Computed values

Experiment gives HfO2 (monoclinic, P21/c) a formation enthalpy of -1144.7 kJ/mol (298 K).
Q: What does GGA-PBEsol give for anatase HfO2 (remark: doubtful: it includes the strain energy of another functional's geometry)?
A: The formation energy is -3.64 eV atom⁻¹.

In experiments on Nb (Im-3m), the mean surface energy is 2.1 J/m² (high temperature, near melting point).
Task: estimate the EAM (force field) result for Nb(001) surface (16.5 Å thick).
Answer: surface energy σ 2.36 J/m^2

Task: estimate the GFN1-xTB (tight binding) result for cubic Si3Ge5 [P-43m].
Answer: volume 23.4 Å^3/atom

Q: What does GGA-PBE give for KSn2SiP3 [Pmc21]?
A: The volume is 27.3 Å^3/atom.

Q: What does r²SCAN give for monoclinic NbWTa2S6Se2 [Pm]?
A: The electronic DOS in a window of about ±0.4 eV centered on the Fermi energy is 0.495 states/eV per atom.

Q: What does GGA-PBEsol give for the V_{N}^{0} defect (site 2 of 8) in monoclinic SiGe5N8 [Pm] (28-atom supercell)?
A: The calculated largest gap near E_F is 0.944 eV and the calculated HOMO-LUMO energy gap ΔE_HL is 0.118 eV.

Task: estimate the HSE result for a nanosheet of ZrSeTe.
Answer: IP 5.04 eV

Task: estimate the r2SCAN+D3(BJ) result for a nanosheet of monoclinic W4SSe7 [Cm] (2 ML).
Answer: cleavage energy E_cl 0.47 J/m^2

Task: estimate the EAM (force field) result for orthorhombic ZrTa [Cmmm].
Answer: volume 20.3 Å^3/atom

Q: What does r²SCAN give for trigonal Ce2O3(0001) surface [P-3m1] (5.9 Å thick)?
A: The net magnetic moment μ is 0.40 μB/atom.

Task: estimate the GGA-PBEsol result for rhombohedral HgZnTe2(11-20) surface [R3m] (8.9 Å thick).
Answer: calculated minimum direct band gap 1.100 eV

Q: What does LDA give for triclinic WSnTe2Se2 [P-1]?
A: The calculated electronic band gap is 0.00 eV.

Task: estimate the LDA result for hexagonal IrPtAu2(11-20) surface [P-6m2] (8.3 Å thick) (remark: doubtful).
Answer: electronic DOS in a window of about ±0.2 eV centered on the Fermi energy 1.118 states/eV per atom

Task: estimate the WC result for the Ge_{Sb} defect (site 1 of 2) in a sheet of ScBiSb2Te6 (1 in every 4 substituted) (remark: doubtful).
Answer: work function 4.94 eV

Task: estimate the GGA-PBEsol result for the V_{Se}^{0} defect in a sheet of Sb2SeTe2 (35-atom supercell) (remark: doubtful).
Answer: IP 4.88 eV

Q: What does GGA-PBEsol give for Sn substituting for Ga in CuAu-ordered InGaP2 [P-4m2] (1 in 8)?
A: The ΔE_sub is 1.45 eV.

Task: estimate the GGA-PBE result for Ta5NbN6 [P-6].
Answer: electronic DOS in a window of about ±0.4 eV centered on the Fermi energy 0.108 states/eV per atom

Q: What does optB88-vdW give for S substituting for Ge in wurtzite SiGe [P63mc] (1 in 18)?
A: The calculated HOMO-LUMO energy gap ΔE_HL is 0.000 eV.

Measurements on bulk GaS (hexagonal, P63/mmc) find a smallest direct gap of 3.05 eV.
Q: What does r2SCAN+D3(BJ) give for a sheet of GaS [P-6m2] (4 layers)?
A: The calculated minimum direct band gap is 2.462 eV.

Q: What does GGA-PBE give for tetragonal HfTi2N3 [I4/mmm] (remark: doubtful: it includes the strain energy of another functional's geometry)?
A: The formation energy is -1.72 eV atom⁻¹.

Task: estimate the r2SCAN+rVV10 result for tetragonal CoNiSi2(110) surface [P4/mmm] (11.8 Å thick) (remark: doubtful: it includes the strain energy of another functional's geometry).
Answer: surface energy σ 1.16 J/m^2

Task: estimate the SevenNet-l3i5 (machine-learned potential) result for the V_{P}^{0} defect (site 3 of 3) in orthorhombic GaAlPAs [Pmm2] (24-atom host supercell, chemical potentials taken from the elemental phases) (remark: doubtful: the cells may differ in a second way, such as a distortion that only some of them made, so their differences needn't come from the stated change).
Answer: defect formation enthalpy ΔH_f 3.25 eV

In experiments on GaN (P63mc), the formation enthalpy is -37.7 kcal/mol (N2 equilibrium pressure).
Task: estimate the LDA result for rhombohedral GaN [R-3m] (remark: doubtful: it includes the strain energy of another functional's geometry).
Answer: formation energy -0.21 eV atom⁻¹

Q: What does LDA give for orthorhombic WMoS4 [Pmmn] (remark: doubtful: it includes the strain energy of another functional's geometry)?
A: The formation energy is -1.06 eV atom⁻¹.